Simulation summary

Crystal  Symmetry  System  Method  Result
tetragonal AlTlSrSe₄  P4/nbm, No. 125  -  r²SCAN  harmonic average of the effective mass of holes over crystal directions 1.032 m0
rhombohedral Mg₄BeS₅  R3m, No. 160  -  r²SCAN  volumetric mass density 2.114 g/cm^3; mean nearest-neighbour distance 2.340 angstrom; a 3.882 angstrom; c-axis length 48.11 angstrom; mean bond length between the Mg site and its 4 nearest neighbours 2.420 angstrom
orthorhombic Co₂TaY₂  Immm, No. 71  +1.5% equibiaxial strain in (001)  PBEsol  density of electronic states g(E) within roughly 0.2 eV on either side of the Fermi level 0.895 states/eV per atom; total energy per atom referenced to zero strain 5.496 meV per atom; average of the two in-plane principal stresses (tension taken as positive) 3.184 GPa
rhombohedral GaAlCdPtSc₄  R3m, No. 160  -  r²SCAN  density of electronic states g(E) within roughly 0.2 eV on either side of the Fermi level 0.456 states/eV per atom